According to r²SCAN, ScV6Ge4Sb2 (P6/mmm, no. 191) has a net magnetic moment μ of 0.05 μB/atom. At the r²SCAN level, Eu2RhPt (Amm2, no. 38) (remark: the magnetic order is undecided) shows a net magnetic moment μ of 3.32 μB/atom. At the GGA-PBE level, CsTbS2 (R-3m, no. 166) (remark: 4f moments left out) shows a net magnetic moment μ of 0.00 μB/atom. According to r²SCAN+D3, magnesium dihydroxide (Pna2_1, no. 33) has a net magnetic moment μ of 0.00 μB/atom. According to r²SCAN, CaRhF7 (Imma, no. 74) (remark: the magnetic order is undecided) has a net magnetic moment μ of 0.22 μB/atom. At the r²SCAN level, Li3AlSiO5 (Cm, no. 8) shows a net magnetic moment μ of 0.00 μB/atom. At the r²SCAN+D3 level, RbSbAsF7 (P2_1, no. 4) shows a net magnetic moment μ of 0.00 μB/atom. According to r²SCAN, Ni2VSi (I4/mmm, no. 139) has a net magnetic moment μ of 0.00 μB/atom.